| Crystal | Symmetry | Case | Functional | Remark | Result |
|---|---|---|---|---|---|
| Ba<sub>2</sub>AgIn<sub>2</sub> | C2/m | (010) surface plane, 5.2 Å film | HISS | - | density of states within about 0.2 eV of the Fermi level 0.669 states/eV per atom |
| LaScPt<sub>2</sub>Ge<sub>2</sub> | P-3m1 | - | BEEF-vdW | - | density of states within about 0.2 eV of the Fermi level 0.397 states/eV per atom |
| K<sub>2</sub>AlF<sub>6</sub> | P-3m1 | (10-10) surface plane, 9.7 Å film | SG4 | doubtful: a missing or small moment may come from starting with too little spin, or none | density of states within about 0.2 eV of the Fermi level 1.500 states/eV per atom |
| Nb<sub>5</sub>Mo<sub>4</sub> | P-3m1 | - | r2SCAN | - | density of states within about 0.2 eV of the Fermi level 0.622 states/eV per atom |
| Ni<sub>3</sub>CuAl<sub>2</sub> | P4/mmm | (110) surface plane, 8.2 Å film | v2-sregTM | - | density of states within about 0.2 eV of the Fermi level 0.513 states/eV per atom |
| Hf<sub>4</sub>Ru<sub>3</sub>Ir | I4/mmm | - | optB88-vdW | - | density of states within about 0.2 eV of the Fermi level 0.570 states/eV per atom |
| SrPd<sub>2</sub>In | P6<sub>3</sub>/mmc | - | PBEsol | - | density of states within about 0.2 eV of the Fermi level 0.474 states/eV per atom; shear modulus (Hill average) 25.69 GPa; Young's modulus (Hill average) 65.67 GPa; elastic constant C11 127.3 GPa; elastic constant C12 62.66 GPa; elastic constant C13 18.54 GPa |
| TaPd | P4/mmm | (110) surface plane, 3.9 Å film | HISS | - | density of states within about 0.2 eV of the Fermi level 0.631 states/eV per atom |
| Hf<sub>2</sub>S<sub>3</sub> | R-3 | (11-20) surface plane, 12.1 Å film | r²SCAN+SOC | - | density of states within about 0.2 eV of the Fermi level 0.334 states/eV per atom |
| Pd<sub>5</sub>Au<sub>7</sub> | C2/m | (100) surface plane, 12.8 Å film | r2SCAN | - | density of states within about 0.2 eV of the Fermi level 0.519 states/eV per atom |
| Fe<sub>5</sub>PtPdNi<sub>3</sub> | Amm2 | (010) surface plane, 5.4 Å film | r2SCAN | - | density of states within about 0.2 eV of the Fermi level 0.820 states/eV per atom; largest spin moment on one atom 3.243 μB |
| MgMnAu<sub>2</sub> | Fm-3m | - | HSE06 | - | density of states within about 0.2 eV of the Fermi level 0.291 states/eV per atom; spin polarisation near the Fermi level -20.81 %; largest spin moment on one atom 4.535 μB |
| SrHg<sub>3</sub> | P6<sub>3</sub>/mmc | - | r2SCAN | - | density of states within about 0.2 eV of the Fermi level 0.470 states/eV per atom |
| Rh<sub>5</sub>Zn<sub>4</sub>Si | P4/mmm | (101) surface plane, 11.6 Å film | N12 | - | density of states within about 0.2 eV of the Fermi level 0.556 states/eV per atom |
| PtAg | Pmmn | - | PBEsol | - | density of states within about 0.2 eV of the Fermi level 0.467 states/eV per atom; mean Fermi velocity 6.969 10⁵ m/s |
| MgScPd<sub>4</sub>Sn<sub>2</sub> | R-3m | (11-20) surface plane, 11.4 Å film | r²SCAN+SOC | - | density of states within about 0.2 eV of the Fermi level 0.446 states/eV per atom |
| TiAl<sub>5</sub> | C2/m | (100) surface plane, 11.7 Å film | PBEsol | - | density of states within about 0.2 eV of the Fermi level 0.732 states/eV per atom |
| Cu2P | Fm-3m | (111) surface, 12.5 Å film | BLYP | - | density of states within about 0.2 eV of the Fermi level 0.450 states/eV per atom |
| Ta<sub>3</sub>Ni<sub>4</sub> | I4/mmm | - | SOGGA | - | density of states within about 0.2 eV of the Fermi level 0.513 states/eV per atom |
| MgLaSn | P4/nmm | (100) surface plane, 18.4 Å film | r²SCAN+SOC | - | density of states within about 0.2 eV of the Fermi level 0.794 states/eV per atom |
| PdGeBi | C2/m | (100) surface plane, 4.4 Å film | r2SCAN | - | density of states within about 0.2 eV of the Fermi level 0.474 states/eV per atom |
| Rh3Ga2Al2 | R-3m | - | LDA | - | density of states within about 0.2 eV of the Fermi level 0.479 states/eV per atom |
| CuPd<sub>6</sub>AuSn<sub>4</sub> | P-3m1 | (10-10) surface plane, 3.9 Å film | rev-vdW-DF2 | - | density of states within about 0.2 eV of the Fermi level 0.474 states/eV per atom |
| VW<sub>2</sub>CN<sub>2</sub> | P-6m2 | (11-20) surface plane, 8.5 Å film | r2SCAN | - | density of states within about 0.2 eV of the Fermi level 0.430 states/eV per atom |
| WPd<sub>4</sub> | I4/m | (001) surface plane, 3.8 Å film | WC | - | density of states within about 0.2 eV of the Fermi level 1.089 states/eV per atom |
| PuRu<sub>2</sub>Si<sub>2</sub> | I4/mmm | (100) surface plane, 6.1 Å film | PBEsol | - | density of states within about 0.2 eV of the Fermi level 2.284 states/eV per atom; spin polarisation near the Fermi level 75.92 % |
| In2Au2Sn | P-3m1 | (0001) surface, 12.8 Å film | r²SCAN+SOC | doubtful | density of states within about 0.2 eV of the Fermi level 0.397 states/eV per atom |
| Ni<sub>5</sub>As | C2/m | (110) surface plane, 4.1 Å film | HSE06 | - | density of states within about 0.2 eV of the Fermi level 0.544 states/eV per atom |
| Ni<sub>2</sub>AgSn | - | (100) surface slab, about 9 Å thick ({0001} on the underlying hexagonal axes), with Bi for the outermost Sn | PBEsol | - | density of states within about 0.2 eV of the Fermi level 0.658 states/eV per atom |
| TiV2 | - | (110) film, about 9 Å thick, with Zr for the outermost Ti | PBEsol | - | density of states within about 0.2 eV of the Fermi level 1.634 states/eV per atom |
| CoPt<sub>2</sub>Pd | R-3m | (11-20) surface plane, 4.1 Å film | WC | - | density of states within about 0.2 eV of the Fermi level 1.522 states/eV per atom; spin polarisation near the Fermi level -61.77 %; largest spin moment on one atom 2.180 μB |
| Pt<sub>7</sub>SnSb<sub>2</sub> | I4/mmm | - | r²SCAN+SOC | - | density of states within about 0.2 eV of the Fermi level 0.227 states/eV per atom |